First-principles data

compound; symmetry; system; functional; remark; result
B2 ruthenium aluminide; Pm-3m; -2.25% biaxial strain parallel to (111); PET-OMat-S (machine-learned potential); -; "total energy per atom referenced to zero strain 17.94 meV atom⁻¹; avg. in-plane stress (+ = tension) -9.708 GPa"
InBPSb; R3m; +1.5% biaxial strain parallel to (0001); DFT (PBEsol); -; "transverse elastic wave velocity in the polycrystal 2.922 km s⁻¹; Debye temperature ΘD from the average sound velocity 344.0 K"
LiCdAs; F-43m; in the unit cell of LiZnAs; HSE06 hybrid DFT; -; calculated Eg^dir 1.477 eV
GaAlPSb; Pmm2; -3.6% [010] uniaxial strain; PBEsol on HSE06 bands + spin-orbit coupling; doubtful; mean hole mobility transverse to the applied stress at room temperature 282.1 cm² V⁻¹ s⁻¹
Ti2ZrC3; I4/mmm; -; optB88-vdW; -; E_form -1.0 eV per atom
Mo2CoNi; Pmmm; -; DFT (PBEsol); -; volume 13 Å^3/atom
NaI; Fm-3m; -; MS2; -; electron band mass 0.29 m_e
TiNbAl2; I4/mmm; -; r2SCAN meta-GGA; -; "electronic density of states near the Fermi level (within about 0.2 eV) 0.598 states/eV per atom; ⟨vF⟩ 4.300 10⁵ m/s; direction-averaged Drude plasma frequency 4.737 eV; Drude plasma frequency for light polarized in the basal plane 4.619 eV; ħω_p,c 4.965 eV; ρ × λ (directional average) 11.48 10⁻¹⁶ Ω m²"